{"formula": "zinc-blende BP", "sg": "F-43m", "case": "neutral B vacancy, 54-atom cell, P-rich", "xc": "PBE", "remark": "doubtful", "ΔEf [eV]": 2.77}
{"formula": "CoTe₂", "sg": "Pnnm", "case": "neutral tellurium vacancy, supercell of 24 atoms, under tellurium-rich conditions", "xc": "r2SCAN", "ΔEf [eV]": 1.20}
{"formula": "face-centered cubic Pt", "case": "neutral platinum self-interstitial, relative to the pure elements, supercell of 27 atoms", "xc": "r2SCAN", "ΔEf [eV]": 8.14}
{"formula": "W", "sg": "Im-3m", "case": "neutral W vacancy, 32-atom cell, from the pure elements", "xc": "PBE", "remark": "doubtful: it includes the strain energy of another functional's geometry", "ΔEf [eV]": 3.29, "measured": "W (Im-3m): vacancy formation energy = 3.67 eV (quenched-in resistivity)"}
{"formula": "WPCl", "case": "neutral tungsten-on-phosphorus antisite in a sheet, relative to the pure elements, supercell of 36 atoms", "xc": "PBEsol", "ΔEf [eV]": 3.17}
{"formula": "CdHgS₂", "sg": "P3m1", "case": "neutral sulfur vacancy (site 5 of 6), relative to the pure elements, supercell of 36 atoms", "xc": "WC", "ΔEf [eV]": 2.35}
{"formula": "PbTi₄P₆O₂₄", "sg": "R3̄", "case": "neutral oxygen vacancy (site 2 of 4), relative to the pure elements, supercell of 35 atoms", "xc": "LAK", "remark": "doubtful: it includes the strain energy of another functional's geometry", "ΔEf [eV]": 4.79}
{"formula": "Cd₃S₂Se", "sg": "Imm2", "case": "neutral sulfur-on-selenium antisite, relative to the pure elements, supercell of 30 atoms", "xc": "PBEsol", "ΔEf [eV]": -0.12}
{"formula": "Re₃MoO₁₂", "sg": "Im3̄m", "case": "neutral rhenium vacancy, relative to the pure elements, supercell of 32 atoms", "xc": "LDA", "remark": "doubtful", "ΔEf [eV]": 15.01}
{"formula": "TaSiAs", "sg": "P4/nmm", "case": "neutral boron interstitial, +1% biaxial (001) strain, 24-atom supercell, elemental reference states", "xc": "PBEsol", "ΔEf [eV]": 2.59}
{"formula": "WS2", "sg": "P63/mmc", "case": "neutral W vacancy, 24-atom cell, W-rich", "xc": "PBE", "remark": "doubtful: it includes the strain energy of another functional's geometry", "ΔEf [eV]": 6.16}
{"formula": "CuAl₇", "sg": "C2/m", "case": "neutral copper-on-aluminum antisite (site 3 of 4), supercell of 32 atoms, under copper-rich conditions", "xc": "PET-OMat-S (machine-learned potential)", "ΔEf [eV]": -0.24}
{"formula": "K₃TaNb₂O₉", "sg": "Amm2", "case": "neutral oxygen vacancy (site 4 of 5), relative to the pure elements, supercell of 30 atoms", "xc": "r2SCAN", "ΔEf [eV]": 5.98}
{"formula": "TiPtSi", "sg": "Pnma", "case": "neutral Ti-on-Pt antisite, 24-atom cell, from the pure elements", "xc": "r2SCAN", "ΔEf [eV]": 1.44}
{"formula": "WZrS₄", "sg": "P6̄m2", "case": "neutral tungsten self-interstitial, relative to the pure elements, supercell of 24 atoms", "xc": "PET-MAD-S 1.6 (machine-learned potential)", "remark": "doubtful: it includes the strain energy of another functional's geometry", "ΔEf [eV]": 0.87}
{"formula": "Sn₃SeTe₂", "sg": "P3̄m1", "case": "neutral tellurium vacancy, relative to the pure elements, supercell of 24 atoms", "xc": "PBEsol", "ΔEf [eV]": 2.03}